Calculated properties

According to PBE+D3(BJ), MoVS4 (P-6m2) (+0.5% biaxial strain in the (0001) plane) has a net magnetization of 0.13 μB/atom.
According to GGA-PBEsol, CrFe3Ge8 (C222) has a net magnetization of 0.34 μB/atom.
According to RPBE, Fe2CoPd (P4/mmm) has a net magnetization of 1.96 μB/atom.
At the RPBE level, PbCaFeBiO6 (F-43m) (on the lattice of PbCaFeNbO6) shows a net magnetization of 0.29 μB/atom.
According to rSCAN, VBr2 (P-3m1) (on the lattice of VI2) has a net magnetization of 1.00 μB/atom.
At the GGA-PBEsol level, L10 NiFe (-0.8% uniaxial strain along [001]) shows a net magnetization of 1.58 μB/atom. In the lab, unstrained Fe0.5Ni0.5 (alloy, Fm-3m) shows a saturation moment per atom of 1.56 μB (single crystal, 300 K, disordered, volume magnetization).
According to DFT-LDA, hexagonal FeSe (P63/mmc) (+1.5% biaxial strain in the (0001) plane, other dimensions held) has a net magnetization of 1.16 μB/atom.
According to GGA-PBEsol, MnNi3F8 (P2/m) (-0.8% biaxial strain in the (001) plane) has a net magnetization of 0.25 μB/atom.
According to rSCAN, La2FeScO6 (R-3) has a net magnetization of 0.50 μB/atom.
According to r2SCAN meta-GGA, WReTe4 (P-6m2) has a net magnetization of 0.16 μB/atom.
According to HSE06 hybrid DFT, a sheet of MnFeCl4 has a net magnetization of 1.50 μB/atom.
According to WC, Cs2MnS2 (Ibam) (-0.75% uniaxial strain along [001]) has a net magnetization of 1.00 μB/atom.
According to GGA-PBEsol, LiRu3Si2 (P6/mmm) has a net magnetization of 0.17 μB/atom.
According to HSE06 hybrid DFT, Sn2SbVO6 (Pmm2) (on the lattice of Sn2SbNbO6) has a net magnetization of 0.08 μB/atom.
According to PBE+U, KNaNiF4 (Fmm2) has a net magnetization of 0.00 μB/atom.
According to PW91, L12 Fe3Ge has a net magnetization of 1.57 μB/atom. Experimentally, Fe3Ge (Pm-3m) has a saturation moment per atom of 1.65 μB (cubic).
According to GGA-PBEsol, L11 CoPt (R-3m) has a net magnetization of 1.07 μB/atom. Experiment gives CoPt (L1_0, P4/mmm) a saturation moment per atom of 0.95 μB (sample only partially ordered, neutron diffraction).
At the GGA-PBE level, Y8CrIn3 (P6_3mc) shows a net magnetization of 0.24 μB/atom.
At the DFT-LDA level, Mn6InSb (P-6m2) (spins ferromagnetic) shows a net magnetization of 1.18 μB/atom.
At the GGA-PBE level, CrFeHgZn (P4mm) (at 8 GPa) (remark: not the ground state) shows a net magnetization of 1.31 μB/atom.
At the r2SCAN+rVV10 level, PbVS3 (P6_3/mmc) shows a net magnetization of 0.15 μB/atom.
According to GGA-PBE, MnFeNi2 (C2/m) (-1% uniaxial strain along [100]) (remark: not the ground state) has a net magnetization of 1.33 μB/atom.
At the revTPSS level, PdNi (R-3m) (+0.75% biaxial strain in the (0001) plane) shows a net magnetization of 0.51 μB/atom.
According to PBE+U, EuInAl3 (Imma) has a net magnetization of 0.00 μB/atom.